When HgCd2Se3 (space group Cc) is calculated with G₀W₀@r2SCAN (with r2SCAN's spin-orbit coupling added), the computed spin-orbit-corrected G0W0 minimum direct gap is 0.78 eV and the computed difference between the direct and fundamental band gaps (G0W0+SOC) is 0.00 eV.